DFT results

CaMgBi, (100) film, about 9 Å thick (on the ordered crystal's own axes), with Ba for the outermost Ca; rMS-RPBEl; WF: 2.97 eV
VMoNbS6, neutral S vacancy (next to 1 Nb and 2 V) in a sheet, 27-atom cell; r²SCAN+rVV10; WF: 5.87 eV
MgYAu2 [P4/mmm], (110) surface, 7.2 Å film; r2SCAN meta-GGA; WF: 3.44 eV
MgY$_3$Ir$_2$RhZn$_2$ [Amm2], (010)-oriented surface, film 12.3 angstroms in thickness; r²SCAN+SOC; WF: 2.94 eV